Simulation summary

At the r2SCAN+rVV10 level, orthorhombic AgHI$_{2}$ (Pccm) shows a hole mass (along a) of 0.76 m_e, a hole mass (along b) of 1.2 m_e and a hole mass (along c) of 1.3 m_e.
According to HSE06, orthorhombic FeMnLiO$_{4}$ (Imma) has a theoretical least direct gap of 3.14 eV.
At the r2SCAN+U level, trigonal NpPbTlBr$_{6}$ (P$\bar{3}$1c) shows a site moments (Np) of 3.78 μB.
At the r2SCAN level, rhombohedral ZrHfCTe (R3m) shows a mean Bader basin volume (Hf) of 13.2 Å³, a mean Bader basin volume (Zr) of 14.4 Å³, a mean Bader basin volume (C) of 15.5 Å³ and a mean Bader basin volume (Te) of 28.3 Å³.
According to r2SCAN, orthorhombic In$_{2}$AgMg$_{4}$ (Cmmm) has a bulk modulus of 46 GPa.
At the r2SCAN level, hexagonal Zn$_{2}$Rh$_{3}$Ba (P6/mmm) shows an electrons per atom (filled shells, Ba 5p) of 6.0, a band centre from the Fermi level (filled shells, Ba 5p) of -12.66 eV, an electrons per atom (filled shells, Rh 4d) of 8.7, a band centre from the Fermi level (filled shells, Rh 4d) of -1.59 eV, an electrons per atom (filled shells, Zn 3d) of 10 and a band centre from the Fermi level (filled shells, Zn 3d) of -6.81 eV.
According to r2SCAN, tetragonal Tc$_{2}$Sr$_{3}$O$_{7}$ (I4/mmm) has a distance to the next valence band of its spin of 0.00 eV.
According to r2SCAN+rVV10, Rb2NaTaSe4 (Fddd) has an electrons per atom (filled shells, Rb 4p) of 6.0, a band centre from the valence band top (filled shells, Rb 4p) of -10.93 eV, an electrons per atom (filled shells, Ta 5d) of 3.7, an electrons per atom (filled shells, Se 4p) of 4.8 and a band centre from the valence band top (filled shells, Se 4p) of -1.63 eV.
At the r2SCAN level, PbZr(BO3)2 (R-3c) shows an electron mass (in the ab plane) of 2.2 m_e and an electron mass (along c) of 1.6 m_e.
According to r2SCAN + SOC, alpha-PbGe$_{4}$O$_{9}$ has a valence spin splitting of 12 meV, a conduction spin splitting of 0.00 meV and a conduction spin splitting coefficient α of 0.05 eV Å.
According to r2SCAN, hexagonal Sn$_{3}$La$_{10}$Te$_{3}$ (P$\bar{6}$2m) has a resistivity times mean free path along worst axis of 53.3 ×10⁻¹⁶ Ω m² and a spin polarisation of current of 53 %.
At the HSE06 level, monoclinic Mo$_{5}$SnO$_{8}$ (P2$_{1}$/c) shows a sizes of the largest moments within atomic spheres (Mo) of 1.03 μB.
According to r2SCAN+rVV10 shifted to the HSE06 gap, monoclinic NpPa$_{2}$K$_{2}$Se$_{6}$ (C2/m) has a refractive index at 589 nm (at 28° from c) of 2.26, a refractive index at 589 nm (at 11° from a) of 2.58 and a refractive index at 589 nm (along b) of 2.78.
According to r2SCAN+rVV10, tetragonal BiGdO$_{2}$I$_{2}$ (P4mm) has an electrons per atom (filled shells, Bi 6p) of 1.5, a band centre from the valence band top (filled shells, Bi 6p) of -3.98 eV, an electrons per atom (filled shells, O 2p) of 4.9, a band centre from the valence band top (filled shells, O 2p) of -3.20 eV, an electrons per atom (filled shells, I 5p) of 5.3 and a band centre from the valence band top (filled shells, I 5p) of -1.52 eV.
According to r2SCAN, hexagonal In$_{3}$Au$_{3}$CuPd$_{2}$ (P$\bar{6}$2m) has an electrons per atom (filled shells, Pd 4d) of 9.4, a band centre from the Fermi level (filled shells, Pd 4d) of -3.09 eV, an electrons per atom (filled shells, Cu 3d) of 9.8, a band centre from the Fermi level (filled shells, Cu 3d) of -2.74 eV, an electrons per atom (filled shells, Au 5d) of 9.7 and a band centre from the Fermi level (filled shells, Au 5d) of -4.88 eV.
According to r2SCAN+rVV10, rhombohedral SrHTe (R3m) has a nearest neighbours (H–H) of 0.77 Å, a nearest neighbours (Sr–H) of 2.69 Å, a nearest neighbours (H–Te) of 3.15 Å and a nearest neighbours (Sr–Te) of 3.32 Å.